- wurtz-stannite Li2CdGeO4: r2SCAN (remark: no self-trapped carrier was found) EST (electron) 0.00 eV
- tetragonal Ba3Hf2Se7 (I4/mmm): r2SCAN (remark: no self-trapped carrier was found) EST (electron) 0.00 eV, small electron polaron binding energy on a metal or metalloid site 0.00 eV
- TiNb3O6 (R-3): r2SCAN+rVV10 (remark: no self-trapped carrier was found) EST (electron) 0.00 eV
- Cs2CaTe2 (Ibam): r2SCAN (remark: no self-trapped carrier was found) EST (electron) 0.00 eV, small electron polaron binding energy on a metal or metalloid site 0.00 eV